| formula | symmetry | case | theory | remark | substitution energy [eV] |
|---|---|---|---|---|---|
| Si3GeC4 | P-43m | In substituting for Ge, 1 in 4 | r2SCAN+rVV10 | doubtful: it includes the strain energy of another functional's geometry | 2.9 |
| tetragonal ZnCl<sub>2</sub> | No. 137 | Ga substitutional on Zn, 1 of 8 replaced | SevenNet-l3i5+D3(BJ) (machine-learned potential) | - | 0.7 |
| monoclinic La<sub>3</sub>Al<sub>11</sub> | No. 12 | Zn substitutional on Al (12-fold site), 1 of 22 replaced | DFT-r2SCAN | - | 0.1 |
| MgCdS2 | R3m | As substituting for S (next to 1 Cd and 3 Mg), 1 in 14 | DFT-PBEsol | - | 3.3 |
| rocksalt TiN | - | P substitutional on N, 1 of 16 replaced | DFT-PBEsol | - | 4.3 |
| rhombohedral ordered InP<sub>0.5</sub>As<sub>0.5</sub> | No. 160 | Cd substitutional on In (next to 3 As and 1 P), +3% equibiaxial strain in (0001) ∥ cubic {111}, replacing 1 in every 14 | RPBE | doubtful: it includes the strain energy of another functional's geometry | 0.9 |
| orthorhombic TiNbB<sub>2</sub> | No. 38 | Mo substitutional on Nb, 1 of 7 replaced | SevenNet-l3i5 (machine-learned potential) | - | 0.1 |
| trigonal ordered Sc<sub>0.5</sub>Al<sub>0.5</sub>N | No. 164 | Cd substitutional on Al (site 1 of 2), 1 of 12 replaced | DFT-PBEsol | - | 5.7 |
| orthorhombic NbWMo<sub>2</sub>Se<sub>8</sub> | No. 25 | Sb substitutional on Se (site 1 of 4), 1 of 16 replaced | r2SCAN+D3(BJ) | - | 2.2 |
| B20 CoSi | - | Mn substitutional on Co, 1 of 16 replaced | MACE-MPA-0 (machine-learned potential) | - | 0.3 |
| orthorhombic Pb<sub>3</sub>ZrTi<sub>2</sub>O<sub>9</sub> | No. 35 | Ta substitutional on Ti, 1 of 4 replaced | DFT-r2SCAN | - | 1.3 |
| orthorhombic Ba<sub>2</sub>PdO<sub>3</sub> | No. 71 | P substitutional on O (next to 1 Pd), 1 of 15 replaced | DFT (LDA) | doubtful: it includes the strain energy of another functional's geometry | 5.5 |